Computed values

Within r²SCAN, a Ga atom (bonded to 5 O; 3.78 Å from the defect) at interstitial H (charge +1; as a hydroxyl; nearest metals Ga at 2.4 Å, Zn at 2.6 Å, Zn at 2.7 Å, In at 2.7 Å and Ga at 3.0 Å) in amorphous In-Ga-Zn oxide (In:Ga:Zn = 2:1:3) (remark: such values missed their lab check; a learned potential made the glass) is found to have a ⁷¹Ga C_Q of 9.2 MHz and an electric-field-gradient (EFG) asymmetry η of 0.72.

Within HSE06 on r2SCAN geometries, a Ga atom (bonded to 4 O; 3.91 Å from the defect) at interstitial H (charge -1; as a hydroxyl; nearest metals In at 2.4 Å, Ga at 2.5 Å, Ga at 2.7 Å, In at 2.8 Å and In at 2.8 Å) in a-InGaZnO (In:Ga:Zn = 1:4:1) (remark: such values missed their lab check; a learned potential made the glass; metals trap two of the electrons, and in HSE06 such forms are almost never as stable as charge +1; includes a lasting rearrangement of the glass) is found to have a ⁷¹Ga C_Q of 22.9 MHz.

A Ga atom (bonded to 5 O; to 4 O without the defect; 2.59 Å from the defect) at interstitial H (charge -1; as a hydroxyl; nearest metals Ga at 2.4 Å, Ga at 2.6 Å, Ga at 2.6 Å, Ga at 2.7 Å and Ga at 2.8 Å) in amorphous Ga2O3 was studied in r²SCAN (remark: such values missed their lab check; a learned potential made the glass; metals trap two of the electrons; includes a lasting rearrangement of the glass), where its ⁷¹Ga C_Q equals 17.2 MHz and its electric-field-gradient (EFG) asymmetry η equals 0.40.

A Ga atom (bonded to 4 O; 3.27 Å from the defect) at interstitial H (charge -1; as H on metal; nearest metals In at 1.8 Å, In at 1.9 Å, Zn at 3.0 Å, In at 3.2 Å and Ga at 3.2 Å) in a-InGaZnO (In:Ga:Zn = 3:2:1) was studied in HSE06 on r2SCAN geometries (remark: such values missed their lab check; a learned potential made the glass; usually not the lowest form at this charge; includes a lasting rearrangement of the glass), where its ⁷¹Ga C_Q equals 22.0 MHz.

Within LAK on r2SCAN geometries, a Ga atom (bonded to 4 O; 3.25 Å from the defect) at an O vacancy (charge +2; the missing O was bonded to 2 Ga and 2 Zn; nearest metals Zn at 2.1 Å, Ga at 2.5 Å, Zn at 2.5 Å, Ga at 3.3 Å and Ga at 3.3 Å) in a-InGaZnO (In:Ga:Zn = 1:3:6) (remark: such values missed their lab check; a learned potential made the glass; includes a lasting rearrangement of the glass) is found to have a ⁷¹Ga C_Q of -15.6 MHz.

A Ga atom (bonded to 4 O; 3.43 Å from the defect) at interstitial H (charge -1; as a hydroxyl; nearest metals Zn at 2.4 Å, Zn at 2.4 Å, Zn at 2.5 Å, Zn at 2.6 Å and Ga at 2.7 Å) in amorphous GaZnO_x (Ga/Zn = 1/1) was studied in HSE06 on r2SCAN geometries (remark: such values missed their lab check; a learned potential made the glass; metals trap two of the electrons; includes a lasting rearrangement of the glass), where its ⁷¹Ga C_Q equals 35.9 MHz.

Within r²SCAN, a Ga atom (bonded to 5 O at 1.83 to 2.26 Å) in a-InGaZnO (In:Ga:Zn = 1:2:1) (quenched, defect-free, sample ID 6) (remark: such values missed their lab check; a learned potential made the glass) is found to have a ⁷¹Ga C_Q of -17.6 MHz and an electric-field-gradient (EFG) asymmetry η of 0.54.

A Ga atom (bonded to 4 O; 3.62 Å from the defect) at an O vacancy (charge +2; the missing O was bonded to 3 Ga; nearest metals Ga at 1.9 Å, Ga at 1.9 Å, Ga at 2.1 Å, Ga at 3.2 Å and Zn at 3.5 Å) in amorphous Ga-Zn oxide (Ga:Zn = 2:1) was studied in HSE06 on r2SCAN geometries (remark: such values missed their lab check; a learned potential made the glass; includes a lasting rearrangement of the glass), where its ⁷¹Ga C_Q equals 37.2 MHz.

A Ga atom (bonded to 4 O; 2.99 Å from the defect) at interstitial H (charge +1; as a hydroxyl; nearest metals Ga at 2.3 Å, Ga at 2.6 Å, In at 2.6 Å, In at 3.0 Å and Ga at 3.0 Å) in a-InGaZnO (In:Ga:Zn = 2:3:1) was studied in LAK on r2SCAN geometries (remark: such values missed their lab check; a learned potential made the glass; the sign means little, as η is near 1), where its ⁷¹Ga C_Q equals 8.1 MHz.

Within HSE06 on r2SCAN geometries, a Ga atom (bonded to 4 O; 3.09 Å from the defect) at an O vacancy holding one H (charge -1; as H on metal; the missing O was bonded to 3 Ga; nearest metals Ga at 1.6 Å, In at 2.2 Å, Ga at 2.3 Å, Ga at 2.9 Å and Ga at 3.4 Å) in amorphous InGaO_x (In/Ga = 1/2) (remark: such values missed their lab check; a learned potential made the glass; metals trap two of the electrons, and in HSE06 such forms are almost never as stable as charge +1) is found to have a ⁷¹Ga C_Q of 22.1 MHz.

A Ga atom (bonded to 5 O at 1.86 to 2.10 Å) in amorphous InGaO_x (In/Ga = 1/5) (quenched, defect-free, sample ID 5) was studied in r²SCAN (remark: such values missed their lab check; a learned potential made the glass), where its ⁷¹Ga C_Q equals -13.0 MHz and its electric-field-gradient (EFG) asymmetry η equals 0.48.

Within HSE06 on r2SCAN geometries, a Ga atom (bonded to 5 O; 3.51 Å from the defect) at interstitial H (charge -1; as a hydroxyl; nearest metals Zn at 2.5 Å, Ga at 2.5 Å, Ga at 2.6 Å, Ga at 2.6 Å and Ga at 2.8 Å) in amorphous Ga-Zn oxide (Ga:Zn = 5:1) (remark: such values missed their lab check; a learned potential made the glass; metals trap two of the electrons) is found to have a ⁷¹Ga C_Q of 17.9 MHz.

Within HSE06 on r2SCAN geometries, a Ga atom (bonded to 4 O; 2.74 Å from the defect) at interstitial H (charge -1; as H on metal; nearest metals In at 1.8 Å, Zn at 1.9 Å, Ga at 2.7 Å, Zn at 2.8 Å and In at 3.6 Å) in a-InGaZnO (In:Ga:Zn = 2:1:2) (remark: such values missed their lab check; a learned potential made the glass; usually not the lowest form at this charge; includes a lasting rearrangement of the glass) is found to have a ⁷¹Ga C_Q of 23.8 MHz.

A Ga atom (bonded to 5 O; to 4 O without the defect; 3.79 Å from the defect) at an O vacancy holding one H (charge +1; as H on metal; the missing O was bonded to 1 Ga and 3 Zn; nearest metals Ga at 1.8 Å, Zn at 2.0 Å, Zn at 2.5 Å, Zn at 2.7 Å and Ga at 3.2 Å) in amorphous GaZnO_x (Ga/Zn = 1/5) was studied in r²SCAN (remark: such values missed their lab check; a learned potential made the glass; the sign means little, as η is near 1), where its ⁷¹Ga C_Q equals 8.2 MHz and its electric-field-gradient (EFG) asymmetry η equals 0.93.

Within LAK on r2SCAN geometries, a Ga atom (bonded to 6 O; to 5 O without the defect; 2.32 Å from the defect) at interstitial H (charge -1; as a hydroxyl; nearest metals Ga at 2.3 Å, In at 2.6 Å, In at 2.7 Å, Ga at 2.7 Å and Ga at 2.7 Å) in amorphous InGaO_x (In/Ga = 1/1) (remark: such values missed their lab check; a learned potential made the glass; metals trap two of the electrons, and in HSE06 such forms are almost never as stable as charge +1; includes a lasting rearrangement of the glass; the sign means little, as η is near 1) is found to have a ⁷¹Ga C_Q of 12.8 MHz.

Within LAK on r2SCAN geometries, a Ga atom (bonded to 6 O; 3.80 Å from the defect) at an O vacancy with one H 2.4 Å away (charge -1; as H on metal; the missing O was bonded to 1 In, 1 Ga and 2 Zn; the metals nearest to the vacant site are Zn at 1.5 Å, Zn at 1.6 Å, In at 2.0 Å, Ga at 3.0 Å and Ga at 3.6 Å) in a-InGaZnO (In:Ga:Zn = 1:1:2) (remark: such values missed their lab check; a learned potential made the glass; it may ionize in a larger cell; metals trap two of the electrons, and in HSE06 such forms are almost never as stable as charge +1; includes a lasting rearrangement of the glass) is found to have a ⁷¹Ga C_Q of 14.9 MHz.

Within HSE06 on r2SCAN geometries, a Ga atom (bonded to 4 O; 3.25 Å from the defect) (the highest in coupling of 3 such) at interstitial H (charge -1; as a hydroxyl; nearest metals Ga at 2.4 Å, Zn at 2.4 Å, In at 2.7 Å, Ga at 3.0 Å and Ga at 3.0 Å) in a-InGaZnO (In:Ga:Zn = 1:3:2) (remark: such values missed their lab check; a learned potential made the glass; metals trap two of the electrons, and in HSE06 such forms are almost never as stable as charge +1; the sign means little, as η is near 1) is found to have a ⁷¹Ga C_Q of 21.4 MHz.

A Ga atom (with a share of the trapped electrons; neighbours O at 1.89, 1.96 and 1.97 Å; nearest metal Zn at 2.41 Å; 5.71 Å from the defect) at interstitial H (charge -1; as a hydroxyl; nearest metals Zn at 2.2 Å, Zn at 2.4 Å, Zn at 2.4 Å, Zn at 2.5 Å and Zn at 2.6 Å) in amorphous GaZnO_x (Ga/Zn = 1/2) was studied in LAK on r2SCAN geometries (remark: such values missed their lab check; a learned potential made the glass; metals trap two of the electrons, and in HSE06 such forms are almost never as stable as charge +1; includes a lasting rearrangement of the glass), where its ⁷¹Ga C_Q equals -30.4 MHz and its electric-field-gradient (EFG) asymmetry η equals 0.49.

Within r²SCAN, a Ga atom (bonded to 5 O at 1.87 to 2.08 Å) in amorphous In-Ga-Zn oxide (In:Ga:Zn = 3:1:1) (defect-free, quenched sample 8) (remark: such values missed their lab check; a learned potential made the glass) is found to have a ⁷¹Ga C_Q of 11.2 MHz and an electric-field-gradient (EFG) asymmetry η of 0.41.

A Ga atom (bonded to 4 O; 3.28 Å from the defect) at an O vacancy holding one H (charge -1; as H on metal; the missing O was bonded to 1 In, 1 Ga and 1 Zn; nearest metals Zn at 1.7 Å, In at 2.0 Å, Ga at 2.6 Å, Ga at 3.4 Å and Ga at 3.6 Å) in InGaZnO<sub>4</sub> quenched into the amorphous state at 3 K ps⁻¹ was studied in r²SCAN (remark: such values missed their lab check; a learned potential made the glass; metals trap two of the electrons, and in HSE06 such forms are almost never as stable as charge +1), where its ⁷¹Ga C_Q equals 12.8 MHz and its electric-field-gradient (EFG) asymmetry η equals 0.58.